Computed values

| formula | symmetry | functional | ħω_p [eV] | rms electron group velocity at E_F [×10⁵ m/s] | figure of merit ρ_0λ [×10⁻¹⁶ Ω m²] | lowest Drude plasma frequency [eV] | largest principal plasma frequency [eV] | ρ × λ (best axis) [×10⁻¹⁶ Ω m²] |
|---|---|---|---|---|---|---|---|---|
| InV8Nb3 | P3m1 | r²SCAN | 2.43 | 1.89 | 17.2 | 1.66 | 2.74 | 14.0 |